Calculated properties

Pt2Pd3 (I4/mmm), +0.5% biaxial strain in the (110) plane by rev-vdW-DF2 -> density of states within about 0.2 eV of the Fermi level 1.932 states/eV per atom
CsKSb₂O₄ (C2) by GGA-PBEsol (remark: doubtful: it relaxed to a cell whose proportions differ from the given one's by over 8%) -> longitudinal speed of sound in a polycrystal 2.731 km/s, transverse speed of sound in a polycrystal 1.520 km/s, elastic Debye temperature 179.4 K
Mg₂HgZnTe₄ (P3m1) by PBEsol+D3(BJ) -> electron effective mass 0.09 electron masses
MgGeN₂ (magnesium germanium nitride) (P6₃/mmc) by PET-OMat-S (machine-learned potential) -> formation energy 0.05 eV per atom
Mg₄S₃O₅ (R3) by r2SCAN+D3(BJ)-ATM -> volume 12.5 Å³ per atom
SnS₂ (tin disulfide) (R3̄m), +4.5% uniaxial deformation along [11̄00], cell otherwise fixed by rVV10 -> energy relative to the unstrained cell 15.55 meV/atom, uniaxial stress, positive in tension 4.433 GPa
27R-silicon carbide (R3m), -1% strain applied along the [0001] axis by GGA-PBEsol -> energy relative to the unstrained cell 1.742 meV/atom, uniaxial stress, positive in tension -5.420 GPa
Zr2CuAs4 (P-4m2), -1.5% biaxial strain in the (001) plane by DFT-LDA -> volume 17.5 Å³ per atom